Simulation summary

Task: estimate the rev-vdW-DF2 result for Al(N(CH3)3) adsorbed on Al-terminated RuAl(100) (remark: this method missed its lab check).
Answer: formation energy w.r.t. Al(s) + CH4(g) + NH3(g) + H2(g) 2.88 eV

Task: estimate the HISS result for a Si dangling bond (backed by three Si, a model of the Pb1 centre) with added S near the interface of SiO2 on Si(001) (0.7 Å into the Si from interface 2) (remark: one site in one model; the site was built around H, so may be tight; a lower structure may be missing; the passivant also bonds to other atoms; not checked against measurements).
Answer: passivation reaction energy (negative if exothermic) exchanging atoms with orthorhombic S8 (Fermi level at mid-gap of Si) -0.44 eV and passivation reaction energy (negative if exothermic) from H2S, releasing H2 (Fermi level at mid-gap of Si) 0.06 eV

Task: estimate the DD-r2SCAN result for Os on the Al site in α-Al2O3 (R-3c) (N↑ − N↓ equivalent to 1 μB at q = -4 and 2 μB at q = -5, higher-lying local minimum at q = -4) (remark: one charge is never the lowest (negative U); the same atoms are lower as another defect; an unsure charge correction; such values missed their lab check).
Answer: photoluminescence linewidth at 0 K for recombination of a valence-band hole with the defect in charge state -5 0.61 eV

Task: estimate the r2SCAN+rVV10 result for a single O adatom on Ag(111).
Answer: minimum adatom–Ag distance in the ground-state adsorption geometry 2.12 Å, adatom height at the lowest-energy site, relative to the outermost atom of the clean surface 1.21 Å, Bader charge at the lowest-energy site -0.94 e, absolute Hirshfeld spin moment of the adatom at its most stable site 0.00 μB and hcp-hollow energy minus fcc-hollow energy 0.125 eV

Task: estimate the ωB97M-V/SMD//B3LYP-D4 result for the first intermediate in the aqueous cleavage of the Si-O bond of Si(OSiH3)F2-OSiH3 (a cluster model of SiO2) by water (helped by HF) (3 further explicit waters, etchant at 1 mol/L, associative path; at this point: adduct).
Answer: Wiberg bond index (WBI) for the Si-O bond to the departing group 0.71, intrinsic atomic orbital (IAO) charge on the Si center 1.98 e and charge of the departing O atom in the intrinsic atomic orbital basis -1.02 e

Task: estimate the HSE06 on r2SCAN+rVV10 geometries result for antipolar orthorhombic (Pbca) ZrO2 (clamped to the polar phase's (111) plane at 0% biaxial strain, in its own lowest orientation) (remark: not checked against measurements).
Answer: calculated E_gap 5.47 eV

Task: estimate the scalar-relativistic LDA result for the Al + Pt system (two neutral atoms in free space) (lowest-energy state found, classical scattering from the repulsive branch, as a function of c.m. collision energy) (remark: not checked against measurements).
Answer: elastic momentum-transfer cross section Q_m at 100 eV 3.83 Å², elastic momentum-transfer cross section Q_m at 300 eV 2.40 Å², elastic momentum-transfer cross section Q_m at 1000 eV 1.26 Å² and elastic momentum-transfer cross section Q_m at 3000 eV 0.635 Å²

Q: What does RPBE//rev-vdW-DF2 give for Ta(HBr)N/ε-TaN(10-11) (N-terminated surface) (remark: the same calculation in rev-vdW-DF2 missed its lab check)?
A: The formation energy w.r.t. Ta(s) + HBr(g) + NH3(g) + H2(g) is -0.21 eV.

Q: What does ωB97X-D3(BJ) give for gaseous Hf(OMe)4(NHMe2)⁺ (doublet, in loosely held pieces, cation of: (dimethylamine)tetramethoxohafnium) (remark: DFT may falsely share the charge between the ion's pieces)?
A: The zero-point energy correction is 7.030 eV.

Task: estimate the DD-PBE0 result for Cl-doped amorphous Ga-Zn-O (one Cl_O, Ga:Zn = 1:2) (in place of an O atom that was bonded to four Zn atoms at 1.90, 1.92, 1.95 and 2.04 Å) (remark: a learned potential made the glass; not checked against measurements; one site in one model; includes a lasting rearrangement of the glass).
Answer: O vacancy filling energy relative to ½Cl2 (q = 0 empty, q = +1 filled, E_F at the CBM, negative if exothermic) -1.07 eV and O vacancy filling energy relative to ½Cl2 (q = +2 empty, q = +1 filled, E_F at the CBM, negative if exothermic) -2.81 eV

Q: What does PBE0-D3(BJ) give for gaseous RuCl3?
A: The electric dipole moment is 0.60 D, the HOMO level is -7.97 eV, the calculated E_LUMO − E_HOMO is 3.34 eV, the zero-point vibrational energy (ZPVE) is 9.0 kJ mol⁻¹ and the standard entropy S° at 298 K is 353 J/(mol K).

Task: estimate the LAK on r2SCAN geometries result for diamond-structure Si (Fd-3m) in which Sn replaces 0.781% of the atoms (N_Sn = 3.9×10²⁰ cm⁻³) (without spin-orbit coupling, periodic arrangement of neutral dopant atoms, undoped bulk r2SCAN cell dimensions) (remark: not checked against measurements).
Answer: rms electron–defect scattering matrix element of the dopant multiplied by supercell volume Ω, for q = 0.58 Å⁻¹ at 0.04 eV from the conduction band edge 10 eV Å³

Q: What does LAK on r2SCAN geometries give for an O atom (bonded to 2 In and 2 Zn; 3.31 Å from the defect) at interstitial H (charge +1; as a hydroxyl; nearest metals In at 2.5 Å, In at 2.7 Å, In at 2.7 Å, Zn at 2.8 Å and Zn at 3.0 Å) in amorphous In-Ga-Zn oxide (In:Ga:Zn = 5:1:6) (remark: such values missed their lab check; a learned potential made the glass; the sign means little, as η is near 1)?
A: The ¹⁷O C_Q is -1.89 MHz.

Task: estimate the r2SCAN+rVV10 result for a single iridium adatom at a close-packed step of Cu(100) (remark: this method missed its lab check on barriers; the adatom is metastable, as it's lower once it enters or rearranges the surface).
Answer: migration barrier on the upper terrace, by hopping 1.146 eV, migration barrier along the step bottom, by hopping 0.605 eV, step-descent barrier by hopping, from the upper step edge 1.784 eV, ESB for a descending hop (descent transition state relative to terrace transition state) 0.636 eV, energy barrier for an adatom at the upper step edge to descend by exchange with a step-edge atom 0.464 eV and Schwoebel barrier for exchange at the step edge (descent saddle less terrace saddle) -0.685 eV

Q: What does ωB97X-D3(BJ) give for gaseous NHEt (name: ethylaminyl radical)?
A: The minimum C-H bond length is 1.092 Å, the maximum bond length d_max(C–H) is 1.103 Å, the C-C internuclear distance is 1.521 Å, the internuclear distance of the C–N bond is 1.439 Å and the internuclear distance of the N–H bond is 1.025 Å.

Q: What does r2SCAN+rVV10 on rescaled rev-vdW-DF2 geometries give for Sb_Nb in NbSi2(10-12) (Si-terminated, site depth 1.2 Å) (structural relaxation displaces antimony from the site) (remark: the same calculation in rev-vdW-DF2 missed its lab check on pure metals)?
A: The substitution energy of Sb for Nb (Sb referenced to gas-phase SbH3 minus 3/2 H2, Nb to solid Nb) is 0.73 eV.

Task: estimate the r2SCAN-D4//ωB97X-D3(BJ) result for the gas-phase dissociative electron attachment e⁻ + MoCp2(OMe)2 → MoCp2(OMe)⁻ + OCH3 (remark: not checked against measurements).
Answer: thermochemical onset at 0 K 1.58 eV

Q: What does DFT (r2SCAN) give for a free-standing 2.83 nm thick (110) film of CuAl2 (I4/mcm) (27 atomic layers, both faces Al-terminated and cut 0.77 Å above the next Cu layer, 300 K, current along [001]) (remark: not checked against measurements)?
A: The ballistic-limit G/W (chemical potential shift Δμ = -0.2 eV) is 33.6 G₀/nm, the ballistic-limit G/W (chemical potential shift Δμ = -0.1 eV) is 35.2 G₀/nm, the ballistic-limit G/W (chemical potential shift Δμ = +0.1 eV) is 35.3 G₀/nm and the ballistic-limit G/W (chemical potential shift Δμ = +0.2 eV) is 34.5 G₀/nm.

Q: What does DFT (r2SCAN) give for an interstitial C atom in monoclinic Ga2O3 (N↑ − N↓ equivalent to 0 μB at q = 0 and 1 μB at q = -1, higher-lying local minimum at q = 0) (remark: a lower electronic state was found; from an extrapolated curve; such values missed their lab check)?
A: The relaxation energy in charge state -1, from the equilibrium geometry of charge state 0 is 4.71 eV.

Q: What does r2SCAN + a Boltzmann size-effect model give for MoP (P-6m2) ((0001)-oriented single crystal, current direction [11-20], completely diffuse boundary scattering at the surfaces) (remark: not checked against measurements; its bulk resistivity comes from a calculation that missed its lab check)?
A: The film resistivity ρ at t = 5 nm, T = 295 K is 24.1 uOhm cm, the film resistivity ρ at t = 10 nm, T = 295 K is 18.3 uOhm cm and the film resistivity ρ at t = 20 nm, T = 295 K is 15.2 uOhm cm.

Task: estimate the hybrid DFT (HSE06) result for In on Nb's site in ferroelectric LiNbO3 (R3c) (remark: the carriers may be the host's own; a charge may not be stable; a further charge may be stable).
Answer: highest thermodynamically stable charge state 4 e

Task: estimate the DFT-PBEsol result for Al0.83Sc0.17N (wurtzite), O content 6.25% of anion sites, compensating cation vacancies 2.08% of cation sites (no applied stress, one SQS realization with cell contents Al39Sc8N45O3) (remark: the same calculation in r2SCAN+rVV10 missed its lab check).
Answer: ion-clamped dielectric constant perpendicular to c 4.84 and out-of-plane optical dielectric constant (parallel to c) 5.14

Task: estimate the rev-vdW-DF2 result for CH3C(CH3)O(ads) on Ir(111).
Answer: nearest surface Ir distance from adsorbate C 2.13 Å, nearest surface Ir distance from adsorbate O 2.18 Å, d(C–C) in the adsorbate 1.52 Å and internal C-O bond length of the adsorbate 1.44 Å

Q: What does rev-vdW-DF2//r2SCAN+rVV10 give for the etch step (*Ge)2GeCl2 + HCl(g) → (*Ge)GeCl3 + *GeH (HCl breaking the Ge-Ge back bond; once the site has reacted with 1 HCl) on (111) surface of germanium with one Cl atop every top-layer Ge atom (cell area 1.25 nm²) (remark: not checked against measurements; includes the strain of a crowded layer)?
A: The pre-reaction adsorption energy, negative for a bound state is -0.15 eV and the energy of reaction at the most stable site found, referenced to the separated reactants is 0.31 eV.